Calculated properties

Task: estimate the DFT (r2SCAN) result for the (010) surface of TiMnSb in Pnma (7.6 Å film) (remark: doubtful).
Answer: mean distance to the nearest neighbour 2.693 Å, distance between the film's outermost nuclei 6.499 Å and shortest distance between two atoms 2.627 Å

Task: estimate the DFT-PBEsol result for v_As× (site 3 of 3) in Al4PAs3 in Pm, monoclinic (supercell size: 32 atoms, reference: pure elements).
Answer: defect formation energy 3.89 eV

Q: What does DFT (r2SCAN) give for N_Se (site 2 of 3) in TiMo3S5Se3 in Cm, monoclinic (on 1 of 6 sublattice sites) (remark: doubtful: it includes the strain energy of another functional's geometry)?
A: The substitution energy is 1.41 eV.

Task: estimate the MS0 result for As_Te in Rb2KTeH in P4/mmm, tetragonal (on 1 of 8 sublattice sites).
Answer: net spin moment of the cell 1.001 μB

Q: What does optPBE-vdW give for As_Sn (site 4 of 6) in AuCuInSn3 in P3m1, trigonal (on 1 of 18 sublattice sites)?
A: The density of states within about 0.4 eV of the Fermi level is 0.404 states/eV per atom.

Q: What does SOGGA give for the (100) facet of Ti2Nb5Mo in I4/mmm, tetragonal (film thickness 6.8 Å)?
A: The calculated band gap is 0.00 eV.

Q: What does r2SCAN0 give for a neutral Se vacancy (site 2 of 2) in Pb8SSe6Te in Cmmm (32-atom cell)?
A: The calculated gap between filled and empty levels is 0.000 eV.

Q: What does DFT (r2SCAN) give for Na_Si in YSi2 in P6/mmm, hexagonal (6.25% Na doping)?
A: The lattice constant a is 4.140 Å, the lattice constant c is 3.954 Å, the mean distance from the doped site to its 3 nearest neighbours is 2.522 Å and the change in volume per atom is 2.207 %.

Q: What does DFT (r2SCAN) give for B_Si (site 3 of 4) in SiGe in R3, rhombohedral (on 1 of 24 sublattice sites)?
A: The lattice constant a is 6.722 Å, the lattice constant c is 19.26 Å, the mean distance from the doped site to its 4 nearest neighbours is 2.122 Å and the change in volume per atom is -1.812 %.

Q: What does SevenNet-0 (machine-learned potential) give for Sm6O6TeS2 in P-31m, trigonal?
A: The volume is 18.9 Å³/atom.

Q: What does hybrid DFT (HSE06) give for Zr2MoAu in P4/mmm?
A: The calculated band gap is 0.00 eV.

Q: What does DFT (LDA) give for Bi_Sn (site 1 of 4) in SnSiGe2 in P3m1, trigonal (on 1 of 12 sublattice sites) (remark: doubtful)?
A: The net spin moment of the cell is 0.000 μB and the largest spin moment on one atom is 0.000 μB.